DFT results

Formula, Space group, System, Method, "Difference between the largest and the smallest expansion along the cell's axes, from 300 K to 1600 K, in dynamics under a potential corrected by DFT [10⁻⁶/K]"
NdB6, "Pm-3m, no. 221", temperature: 1600, PET-OMat corrected by r²SCAN, 0.0
cubic SrNbO3, -, temperature: 1600, PET-MAD corrected by r²SCAN, 0.0